First-principles data

Bi3InO7 [C2221] | HSE06 | calculated minimum direct band gap: 0.51 eV | calculated band gap in the presence of spin-orbit coupling: 0.39 eV | calculated E_g^dir (with SOC): 0.50 eV